Calculated properties

* AlPd₃Sc₄ (P4/mmm, #123): DFT (r2SCAN) field gradient Vzz (Al) -0.90 ×10²¹ V/m², field gradient's asymmetry (Al) 0.00, quadrupole coupling size (Al) 3.21 MHz, highest NQR line (Al) 0.962 MHz
* AlHgTlCl₄ (C2/m, #12): r2SCAN+rVV10 field gradient Vzz (Tl) -6.39 ×10²¹ V/m², field gradient's asymmetry (Tl) 0.70, field gradient Vzz (Al) 0.43 ×10²¹ V/m², field gradient's asymmetry (Al) 0.78, quadrupole coupling size (Al) 1.52 MHz, highest NQR line (Al) 0.417 MHz